According to MACE-MPA-0+D3(BJ) (machine-learned potential), SnSi5C6 in P3m1, no. 156 (under uniaxial strain of +2.4% in the [0001] direction) has an E(ε) − E(0) of 8.562 meV per atom and a σ (uniaxial, tension positive) of 10.04 GPa.
At the HSE06 level, 1T-SnSe2 in P-3m1 shows a calculated band gap Eg of 0.98 eV. When it is measured, the band gap is 1.0 eV (n-type).
According to PBEsol, Mn2NiS2Se in P3m1, no. 156 (biaxial ε∥ = -1%, (11-20) plane) (remark: doubtful) has a magnetic moment of 1.22 μ_B/atom.
At the HSE06@PBE level, HfZrN2O in Cm, no. 8 shows a calculated band gap Eg of 3.06 eV.
At the PBEsol level, Rb6AuCuO2 in P-6m2, no. 187 (biaxial ε∥ = +3.6%, (0001) plane) shows an E(ε) − E(0) of 4.464 meV per atom and a mean in-plane stress (negative in compression) of 0.592 GPa.
According to r²SCAN, InGa2Al2P5 in R3m, no. 160 has a formation enthalpy of -0.56 eV atom⁻¹.
According to PET-OMAD-S (machine-learned potential), Sc2InN3 in Immm, no. 71 (remark: without LO-TO splitting) has a highest phonon wavenumber at q = 0 (without LO–TO splitting) of 543 1/cm.
At the MACE-MPA-0 (machine-learned potential) level, CSnO4 in R-3m, no. 166 (external pressure of 8 GPa) shows a volume of 15.3 Å^3/atom.
According to LDA, PtNi3Ge2Si2 in Pm, no. 6 (under uniaxial strain of +3% in the [001] direction) has a calculated band gap Eg of 0.00 eV.
According to PBEsol, Zr10AlGaSb6 in P-31m, no. 162 has a density of states within about 0.4 eV of the Fermi energy of 0.481 states/eV per atom.
At the r²SCAN level, Y2InN3 in P-3m1 (at 5 GPa) shows a wavenumber of the lowest-lying optical phonon at the Brillouin zone centre (negative if imaginary) of 104.8 1/cm and a ⟨ε∞⟩ of 7.891.
At the PBE level, ordered Ga0.5Sc0.5N in Pmc21, no. 26 shows a conduction-band effective mass of 0.32 m0.